Simulation summary

- sapphire (Al2O3), C–Y complex (C_O–Y_Al), charge +1, spin 1/2, about C1 symmetry, nucleus: Al with 5 O at 1.86 to 1.99 Å and 1 C at 2.10 Å, 2.1 Å from the atom with the most spin: HSE06 hybrid DFT (remark: a lower, rearranged state exists) quadrupole coupling eQVzz/h of ²⁷Al -3.53 MHz, field-gradient asymmetry η 0.68, net spin on the atom (in its Voronoi cell) 0.031 electrons, net s spin on the atom (in its PAW sphere) 0.005 electrons, net p spin on the atom (in its PAW sphere) 0.011 electrons, net d spin on the atom (in its PAW sphere) 0.007 electrons
- wurtzite AlN in P63mc, Zr–vacancy complex (Zr_Al–V_Al), charge 0, spin 1, about Cs symmetry, nucleus: Al with 4 N at 1.87 to 1.89 Å, 1.87 Å from the atom with the most spin, mean of 2 alike, the lower in isotropic coupling's size of 2 such: r²SCAN on HSE06 geometries (remark: the sign means little, as η is near 1) quadrupole coupling eQVzz/h of ²⁷Al -3.01 MHz